Calculations on a parallel bilayer of InSe in AbbA AbbA stacking (under a vertical pressure of 4 GPa, sites lettered from the bottom, anions in capitals) with optB86b-vdW (remark: not checked against measurements; sensitive to the choice of valence shells) yield an energy (enthalpy) relative to AbbA BccB stacking of 352.49 meV per unit cell and an interlayer spacing between the facing atomic planes of 3.298 Å.